| Formula | System | Theory | Remark | Quadrupole coupling C_Q of ⁶⁷Zn [MHz] | Field-gradient asymmetry η |
|---|---|---|---|---|---|
| InGaZnO4 in a low-density amorphous state at 5.24 g/cm³ | Zn atom (neighbours O at 1.84, 1.91 and 1.99 Å; nearest metal Ga at 2.73 Å; 2.75 Å from the defect) at an O vacancy (charge +2; the missing O was bonded to 2 Ga and 1 Zn; nearest metals Zn at 2.8 Å, Ga at 3.0 Å, Ga at 3.1 Å, Ga at 3.1 Å and Zn at 3.1 Å) | HSE06 on r2SCAN geometries | such values missed their lab check; a learned potential made the glass; includes a lasting rearrangement of the glass | 48.3 | 0.77 |